Simulation summary

- TlAgPuCl6 [P-31c]: r²SCAN+rVV10 volume 30.6 Å³ per atom